First-principles data

r²SCAN+U run on fayalite (Fe2SiO4) finished: density = 4.37 g/cc; vs expt.: density 4.39 g/cm³ (fayalite (olivine))